Simulation summary

formula  case  method  remark  quadrupole coupling C_Q of ²H [MHz]  field-gradient asymmetry η
low-density a-InGaZnO4 (ρ = 5.53 g/cm³)  H atom (of a hydroxyl; nearest O at 0.967 and 2.45 Å; its O has Zn at 2.05 Å (which has 5 O), In at 2.22 Å (6 O), In at 2.25 Å (6 O)) at interstitial H (charge +1; as a hydroxyl; nearest metals Zn at 2.6 Å, In at 2.7 Å, In at 2.8 Å, Ga at 3.2 Å and Ga at 3.2 Å)  HSE06 on r2SCAN geometries  such values missed their lab check, which had only other elements; a learned potential made the glass; includes a lasting rearrangement of the glass  0.300  0.01